DFT results

* amorphous Al$_2$O$_3$ with 7.2 F atoms/nm², surface Al atom (bonded to F and 3 O; 1.6 Å below the adsorbate-free surface's top heavy atom) beside intact adsorbed H2S, adsorbed at an areal density of 0.90/nm²: PBEsol ΔSCF on r²SCAN+rVV10 geometries (remark: its lab check passed, but had no case like this; one small patch, and a learned potential made the glass; the surface is metastable, as it has a lower form; its calibration, in a metal, may not carry over; a bond of the surface opens) aluminum 2p3/2 ionisation energy referred to the adsorbate-free surface's vacuum level after calibration against a single measured line 80.79 eV
* hydrogen-terminated 4H-SiC(000$\bar{1}$) surface, reaction H* + H* → H2(g) (recombinative desorption) at two neighbouring top atoms (C-H and C-H), surface cell area 0.98 nm²: r²SCAN+rVV10 ΔE$_{ZPE}$ of activation -0.28 eV, ΔZPE of reaction (to separated products) -0.32 eV
* gaseous Mo(O)Me, name: methyloxomolybdenum: ωB97X-D3(BJ) zero point energy (ZPE) 1.005 eV, lowest harmonic frequency 107 1/cm, highest harmonic vibrational frequency 3148 1/cm
* SiH$_2$I* dissociation to SiH$_2$* and I* on C54-phase TiSi$_2$(131) with mixed Si/Ti termination (indexed with a < b < c): harmonic transition-state theory on rev-vdW-DF2 (remark: this method missed its lab check on barriers; no saddle was found on the path) log10 of the backward rate constant in site⁻¹ s⁻¹ at 300 °C and unit coverages 7.2
* decomposition of adsorbed CCCHCHCCC to adsorbed CCHCHCC and adsorbed C2 on the Ru(0001) surface: RPBE//rev-vdW-DF2 (remark: not checked against measurements) surface reaction energy ΔE, each adsorbate in its own cell -0.09 eV
* Ni2HfSb [P63/mmc], r2SCAN structure: HSE06 + Boltzmann transport with a constant mean free path (remark: the same calculation in r2SCAN missed its lab check; so anisotropic that a polycrystal's value can lie far from the mean) ordinary Hall effect (OHE) coefficient in a weak a-axis magnetic field at 295 K (negative for electrons) 2.54 ×10⁻¹⁰ m³/C, ordinary Hall coefficient R$_0$ in the low-field limit (T = 295 K, H ∥ c, negative for electrons) 5.29 ×10⁻¹⁰ m³/C, orientationally averaged weak-field ordinary Hall coefficient at 295 K 3.46 ×10⁻¹⁰ m³/C
* the gas-phase reaction GaEtCl2 → GaCl2 + Et: a collision-limit estimate on ωB97M-V//PBE0-D3(BJ) (remark: not checked against measurements) log10(k∞,max/s⁻¹) at 200 °C -13.2, log10(k∞,max/s⁻¹) at 300 °C -7.5, log10(k∞,max/s⁻¹) at 400 °C -3.5
* HF$_2$⁻-mediated Si–N bond breaking in the SiF$_3$-NHSiH$_3$ cluster model of silicon nitride in water, explicit solvation by 3 further H2O, 1 mol dm⁻³ etchant, by an associative mechanism: DLPNO-CCSD(T)/CBS//B3LYP-D4 plus ωB97M-V/SMD solvation (remark: this method missed its lab check; the change with temperature is unreliable; ωB97M-V's Si-N barriers are far below those from measured etch rates) per-bond log10 TST rate (rate in s⁻¹) for 1 M etchant at T = 80 °C 7.6